First-principles data

At the HSE06 on r2SCAN geometries level, an O atom (bonded to 1 In, 1 Ga and 1 Zn; 2.87 Å from the defect) at an O vacancy holding one H (charge +1; as H on metal; the missing O was bonded to 1 In and 2 Ga; nearest metals In at 2.0 Å, Ga at 2.7 Å, Ga at 2.9 Å, Zn at 3.2 Å and Zn at 3.3 Å) in low-density amorphous structure of InGaZnO4 at 4.75 grams per cubic centimetre (remark: such values missed their lab check; a learned potential made the glass; includes a lasting rearrangement of the glass) shows a NQCC C_Q for ¹⁷O of 5.37 MHz.